With HSE06, we obtain for HfZr2S3Se3 (P3m1) (remark: doubtful: it includes the strain energy of another functional's geometry) an energy of formation of -1.64 eV per atom.